{"formula": "Si0.5Ge0.5(100)-(2×1) with the dangling bond of each dimer atom saturated by one H", "case": "reaction Ge-H* + Hf(NEtMe)4 → Ge-Hf(NEtMe)3* + HNEtMe (Hf(NEtMe)4 = tetrakis(ethylmethylamido)hafnium), 1.22 nm² cell, gas at 10 Pa", "xc": "transition-state theory on optB88-vdW//r²SCAN+rVV10", "remark": "r2SCAN+rVV10 missed its lab check on sticking probabilities; crowded by its periodic images; one random arrangement of the alloy", "log10 of the net turnover frequency in s⁻¹ at 150 °C, neglecting competing reactions": 4.1, "log10 of the net turnover frequency in s⁻¹ at 250 °C, neglecting competing reactions": 3.9, "log10 of the net turnover frequency in s⁻¹ at 350 °C, neglecting competing reactions": 3.2, "log10 of the net turnover frequency in s⁻¹ at 450 °C, neglecting competing reactions": 2.4}
{"formula": "amorphous HfO2 surface bearing 6.7 OH groups per nm²", "case": "reaction C2H6ClOSi* + H* → C2H7ClOSi at a full inhibitor layer of dichlorodimethylsilane (bound by SiMe2Cl2 + H* → SiC2H6Cl* + HCl; 3.3 per nm²), 1.19 nm² cell", "xc": "r²SCAN+rVV10", "remark": "this method missed its lab check on layers' densities and losses; one patch of a glass that a learned potential made; the saddle may be that of another motion", "activation energy barrier [eV]": 0.78, "greatest barrier out of a local minimum on the reaction path [eV]": 0.85}